{"compound": "ordered CuIn₀.₅Ga₀.₅O₂", "space_group": "No. 164", "method": "WC", "incompressibility [GPa]": 144}
{"compound": "Na2Li2TeSe", "space_group": "R3m", "method": "DFT-LDA", "incompressibility [GPa]": 29}
{"compound": "LiWO₃", "space_group": "No. 167", "system": "on the lattice of LiOsO3", "method": "DFT (PBEsol)", "incompressibility [GPa]": 205}
{"compound": "Hf2Ti2VN5", "space_group": "C2/m", "method": "MACE-MPA-0 (machine-learned potential)", "incompressibility [GPa]": 238}